Computed values

Crystal	Symmetry	Functional	Result
MgMn2Ni9	P4/mmm	r²SCAN	mean atoms-in-molecules (AIM) basin volume for Mg 4.7 Å³; mean atoms-in-molecules (AIM) basin volume for Mn 10.0 Å³; mean atoms-in-molecules (AIM) basin volume for Ni 12.3 Å³
Ag6Sn5	C2/c	r²SCAN	mean atoms-in-molecules (AIM) basin volume for Ag 19.7 Å³; mean atoms-in-molecules (AIM) basin volume for Sn 25.6 Å³
monoclinic chromium(III) metaphosphate (CrP3O9)	Cc, No. 9	r2SCAN+U	mean atoms-in-molecules (AIM) basin volume for Cr 7.6 Å³; mean atoms-in-molecules (AIM) basin volume for P 2.8 Å³; mean atoms-in-molecules (AIM) basin volume for O 15.6 Å³
trigonal Ta3NbIn2C2	P3m1, No. 156	r²SCAN	mean atoms-in-molecules (AIM) basin volume for Ta 14.5 Å³; mean atoms-in-molecules (AIM) basin volume for Nb 14.3 Å³; mean atoms-in-molecules (AIM) basin volume for In 22.1 Å³; mean atoms-in-molecules (AIM) basin volume for C 11.2 Å³
RbScSiO4	P21/m	r²SCAN	mean atoms-in-molecules (AIM) basin volume for Rb 26.5 Å³; mean atoms-in-molecules (AIM) basin volume for Sc 8.9 Å³; mean atoms-in-molecules (AIM) basin volume for Si 2.8 Å³; mean atoms-in-molecules (AIM) basin volume for O 16.4 Å³
tetragonal LaCoRhSn2	P4/nmm, No. 129	r²SCAN	mean atoms-in-molecules (AIM) basin volume for La 22.4 Å³; mean atoms-in-molecules (AIM) basin volume for Co 17.2 Å³; mean atoms-in-molecules (AIM) basin volume for Rh 21.3 Å³; mean atoms-in-molecules (AIM) basin volume for Sn 22.2 Å³
tetragonal Sr2Rh4GaGe3	P-4m2, No. 115	r²SCAN	mean atoms-in-molecules (AIM) basin volume for Sr 17.3 Å³; mean atoms-in-molecules (AIM) basin volume for Rh 21.2 Å³; mean atoms-in-molecules (AIM) basin volume for Ga 15.2 Å³; mean atoms-in-molecules (AIM) basin volume for Ge 17.5 Å³
Sc2O3	R-3	r²SCAN	mean atoms-in-molecules (AIM) basin volume for Sc 8.7 Å³; mean atoms-in-molecules (AIM) basin volume for O 14.7 Å³
triclinic C10H10O5Pb	P-1, No. 2	r2SCAN+rVV10	mean atoms-in-molecules (AIM) basin volume for Pb 21.7 Å³; mean atoms-in-molecules (AIM) basin volume for H 5.5 Å³; mean atoms-in-molecules (AIM) basin volume for C 8.9 Å³; mean atoms-in-molecules (AIM) basin volume for O 16.0 Å³
monoclinic MgFe3O(PO4)3	P21/m, No. 11	r2SCAN+U	mean atoms-in-molecules (AIM) basin volume for Mg 5.7 Å³; mean atoms-in-molecules (AIM) basin volume for Fe 8.1 Å³; mean atoms-in-molecules (AIM) basin volume for P 2.8 Å³; mean atoms-in-molecules (AIM) basin volume for O 14.9 Å³
hexagonal Ba3Ga2Al3	P63/mmc, No. 194	r²SCAN	mean atoms-in-molecules (AIM) basin volume for Ba 29.3 Å³; mean atoms-in-molecules (AIM) basin volume for Ga 35.0 Å³; mean atoms-in-molecules (AIM) basin volume for Al 22.5 Å³
tetragonal La8PtGe5	I-4, No. 82	r²SCAN	mean atoms-in-molecules (AIM) basin volume for La 24.7 Å³; mean atoms-in-molecules (AIM) basin volume for Pt 35.1 Å³; mean atoms-in-molecules (AIM) basin volume for Ge 35.3 Å³
triclinic C8H16Mn3N6O16	P-1, No. 2	r2SCAN+U+rVV10	mean atoms-in-molecules (AIM) basin volume for Mn 10.8 Å³; mean atoms-in-molecules (AIM) basin volume for C 5.9 Å³; mean atoms-in-molecules (AIM) basin volume for O 17.2 Å³; mean atoms-in-molecules (AIM) basin volume for N 13.8 Å³; mean atoms-in-molecules (AIM) basin volume for H 1.7 Å³
orthorhombic MgVO3	Pnma, No. 62	r2SCAN+U	mean atoms-in-molecules (AIM) basin volume for Mg 4.8 Å³; mean atoms-in-molecules (AIM) basin volume for V 6.7 Å³; mean atoms-in-molecules (AIM) basin volume for O 12.0 Å³
TiMoFe4	F-43m	r²SCAN	mean atoms-in-molecules (AIM) basin volume for Ti 10.1 Å³; mean atoms-in-molecules (AIM) basin volume for Mo 17.5 Å³; mean atoms-in-molecules (AIM) basin volume for Fe 12.8 Å³
tetragonal Fe3Pt12Cu	P4/mmm, No. 123	r²SCAN	mean atoms-in-molecules (AIM) basin volume for Fe 9.5 Å³; mean atoms-in-molecules (AIM) basin volume for Pt 16.3 Å³; mean atoms-in-molecules (AIM) basin volume for Cu 10.1 Å³